Calculated properties

monoclinic hafnium oxide (space group P2_1/c), S substitutional on O adjacent to a Sn substitutional on Hf (S_O–Sn_Hf) by DFT (r2SCAN) (remark: the host may rearrange around S_O–Sn_Hf(+6); S_O–Sn_Hf(+6) may not be converged; a level of S_O–Sn_Hf may be missing) -> metastable transition level (6+/5+) above E_v 0.65 eV